First-principles data

* wurtzite-structure GaN containing 8.33 at.% calcium and 8.33 at.% zirconium relative to total cations, (0001) film, biaxial strain ε = 0%, one Ga40Ca4Zr4N48 quasirandom cell, no domain walls: r2SCAN+rVV10 (remark: not checked against measurements) e33 piezoelectric coefficient 1.14 C/m², e31 piezoelectric coefficient -0.48 C/m², e15 piezoelectric coefficient -0.33 C/m², piezoelectric stress constant e31,f of a clamped thin film -0.90 C/m²
* amorphous SiO2 with 4.1 OH/nm², reaction C2H5O* + H* → EtOH at a full inhibitor layer of ethanol (bound by EtOH + OH* → C2H5O* + H2O; 3.4 per nm²), lateral cell area: 1.45 nm²: r2SCAN+rVV10 (remark: one patch of a glass that a learned potential made; the slab has a lower form) dTS(H–O) of the bond formed in the reaction 1.05 angstrom, dTS(O–Si) of the bond formed in the reaction 2.05 angstrom, O–H separation at the saddle point for the bond that breaks 1.46 angstrom, O–Si separation at the saddle point for the bond that breaks 1.78 angstrom, minimum possible magnitude of the transition state's imaginary frequency 336 1/cm, zero-point vibrational energy correction to the reaction barrier -0.06 eV
* w-CoO(0001) with a bridging OH density of 5.7 × 10¹⁴ cm⁻² (Co native oxide model), reaction Hf(OiPr)4 → Hf(OiPr)3* + OiPr* (Hf(OiPr)4 = tetraisopropoxohafnium), lateral cell area: 1.40 nm²: rev-vdW-DF2//r2SCAN+rVV10 (remark: r2SCAN+rVV10 missed its lab check on barriers; the saddle may be that of another motion; this method nearly closes the oxide's gap) saddle-point energy relative to the isolated reactants -1.54 eV
* the gas-phase dissociative electron attachment e⁻ + CF3OCH3 → CF3O + CH3⁻, parent molecule: methyl trifluoromethyl ether: CCSD(T)//ωB97X-D3(BJ) (remark: not checked against measurements) thermodynamic energy threshold E_thr at 0 K 4.07 eV
* amorphous InGaZnO4 with a low mass density of 5.53 g cm⁻³, Ga atom (bonded to 4 O at 1.81 to 1.93 Å), non-defective cell, melt-quench realization 3: LAK on r2SCAN geometries (remark: such values missed their lab check; a learned potential made the glass) ⁷¹Ga quadrupole coupling C_Q (eQV_zz/h) -24.3 MHz
* unpassivated (111)-oriented CoSi2 with a terminal Si-Co-Si trilayer, HfCl4 adsorbed, lateral cell area: 1.10 nm²: transition-state theory on optB88-vdW//r2SCAN+rVV10 (remark: not checked against measurements) activation energy of non-dissociative desorption at 250 °C (Arrhenius) 0.65 eV, base-10 logarithm of the rate constant for desorption of the intact molecule in s⁻¹ at 150 °C 9.2, base-10 logarithm of the rate constant for desorption of the intact molecule in s⁻¹ at 250 °C 10.7, base-10 logarithm of the rate constant for desorption of the intact molecule in s⁻¹ at 350 °C 11.7, base-10 logarithm of the rate constant for desorption of the intact molecule in s⁻¹ at 450 °C 12.4
* Ti(NMe2)4 adsorbed on Ir(111), with a quarter layer of O in fcc hollows (2×2), 0.98 intact molecules per nm²: r2SCAN+rVV10 (remark: partly dissociated, with a bond stretched by over 18%) slab deformation energy 0.73 eV, adsorbate preparation energy 3.59 eV, interaction term of the adsorption energy, with adsorbate and surface in their deformed geometries -7.40 eV, nonlocal correlation contribution to the adsorption energy (dispersion) -1.48 eV
* Ru(chd) adsorbed on Ru(10-15), chd: 1,3-cyclohexadiene: optB88-vdW//rev-vdW-DF2 (remark: the same calculation in rev-vdW-DF2 missed its lab check) formation energy relative to Ru(s), CH4(g) and H2(g) 3.97 eV
* Si (elemental silicon) (space group Fd-3m, No. 227), Si recoil, [0.69 1 -0.38] recoil in a 144-atom cell at 0 K, 4-fold Si coordination, launched 54° from the vector to a bonded neighbour, initial line of flight passing 1.2 Å from the Si atom 4.3 Å ahead: r2SCAN molecular dynamics (remark: not checked against measurements; may be too low, as the damage wasn't relaxed) displacement threshold energy Ed for creating a stable defect of any kind 11.4 eV, TDE for Frenkel pair production (PKA or any other atom) 11.4 eV
* NO(a) → N(a) + O(a) dissociation step on the Mo(111) facet: harmonic transition-state theory on r2SCAN+rVV10//rev-vdW-DF2 (remark: the same calculation in rev-vdW-DF2 missed its lab check on barriers) 200 °C forward rate constant, log10(k/s⁻¹) 11.5, 300 °C forward rate constant, log10(k/s⁻¹) 11.7, 400 °C forward rate constant, log10(k/s⁻¹) 11.9, log10(k_rev/s⁻¹) at 300 °C, per site at unit coverages -13.6
* wz-GaN with a cation-site Sc concentration of 33.3%, relaxed lattice parameters and positions (zero stress), one Ga32Sc16N48 SQS, no configurational averaging: r2SCAN meta-GGA (remark: not checked against measurements) thickness coupling coefficient kt² 8.9 %
* a-In-Ga-O (cation ratio In:Ga = 1:1), Ga atom (neighbours O at 1.84, 1.88, 1.91 and 1.93 Å; nearest metal Ga at 2.95 Å; 2.35 Å from the defect) at an O vacancy (charge +2; the missing O was bonded to 1 In and 2 Ga; nearest metals Ga at 2.3 Å, Ga at 2.3 Å, Ga at 2.6 Å, Ga at 2.8 Å and In at 3.1 Å): HSE06 on r2SCAN geometries (remark: such values missed their lab check; a learned potential made the glass) ⁷¹Ga quadrupole coupling C_Q (eQV_zz/h) 25.8 MHz, quadrupole asymmetry parameter η 0.28